Calculated properties

Crystal, Space group, Case, Method, Remark, Result
rhombohedral AgAsNi2O6, #146, "Zn dopant on an Ag site (Zn_Ag), 1 out of 4", B3LYP, -, total spin moment per cell 9 Bohr magnetons; largest local spin magnetic moment μ_spin 1.721 Bohr magnetons
tetragonal AgInS4Zn2, #121, "Sb dopant on a Zn site (Sb_Zn), 1 out of 10", r2SCAN+D3(BJ), -, total spin moment per cell 1 Bohr magnetons; largest local spin magnetic moment μ_spin 0.312 Bohr magnetons
hexagonal Co4CuNi, #174, "Mn dopant on a Cu site (Mn_Cu), 1 out of 6", vdW-DF2, doubtful, total spin moment per cell 43.72 Bohr magnetons
monoclinic O2S3Sb2Sr2, #12, "neutral Sb self-interstitial (Sb_i), 27-atom supercell", AM05, "doubtful: the moment doesn't fit the electron count, so bands are partly filled on this k-mesh", total spin moment per cell 0.783 Bohr magnetons; largest local spin magnetic moment μ_spin 0.101 Bohr magnetons
triclinic Hf2Te6V, #2, "In dopant on a vanadium site (In_V), 1 out of 4", HISS, -, total spin moment per cell 5.346 Bohr magnetons; largest local spin magnetic moment μ_spin 2.211 Bohr magnetons
chalcopyrite CuGaS2, #122, "C dopant on a Ga site (C_Ga), x_C = 25%", WC, -, total spin moment per cell 0.990 Bohr magnetons; largest local spin magnetic moment μ_spin 0.185 Bohr magnetons
GaAl3N4, P-4m2, "neutral Al vacancy (site 1 of 2), 32-atom cell", LDA, doubtful, total spin moment per cell 0.208 Bohr magnetons; largest local spin magnetic moment μ_spin 0.018 Bohr magnetons
cubic H6KRhSr, #216, "neutral Rh vacancy (V_Rh), 36-atom supercell", MS2, doubtful, total spin moment per cell 0.405 Bohr magnetons; largest local spin magnetic moment μ_spin 0.054 Bohr magnetons
NaMg2AlS4, I-42m, "neutral Mg-on-Al antisite, 64-atom cell", PBEsol+D3, -, total spin moment per cell 1 Bohr magnetons; largest local spin magnetic moment μ_spin 0.152 Bohr magnetons
monoclinic LaO4V, #14, "Lu dopant on a vanadium site (Lu_V), 1 out of 4", optB88-vdW, -, total spin moment per cell 2 Bohr magnetons; largest local spin magnetic moment μ_spin 0.937 Bohr magnetons
tetragonal Al2MgSe4, #111, "P dopant on a Se site (P_Se), 1 out of 16", r²SCAN, -, total spin moment per cell 1 Bohr magnetons; largest local spin magnetic moment μ_spin 0.461 Bohr magnetons
Cs2MnSe2, Ibam, "neutral Se interstitial, 30-atom cell", LDA, not the ground state, total spin moment per cell 30 Bohr magnetons; largest local spin magnetic moment μ_spin 4.644 Bohr magnetons